Computed values

HSE06 predicts that silicon at an interstitial site (Siᵢ) in HfZrO₄ (P2₁) (chemically ordered alloy) (remark: the guest may have taken a host atom's site) has a nearest-neighbor Si-Zr distance (charge state -4) of 2.43 angstrom.